{"formula": "4H-SiC", "sg": "P6₃mc", "case": "sulfur at the carbon position, 4H phase, 1×10²⁰ cm⁻³ defects on C h sites, charge state +2, without free-carrier scattering, orientationally averaged", "xc": "r²SCAN + T-matrix and Boltzmann transport", "remark": "this method missed its lab check on dopants that give free carriers; the defect's scattering is probably a little low", "k_L (T = 300 K, boundary scattering length 20 nm) [W/m-K]": 26.1, "k_L (T = 300 K, boundary scattering length 100 nm) [W/m-K]": 60.7, "k_L (T = 300 K, boundary scattering length 1000 nm) [W/m-K]": 135}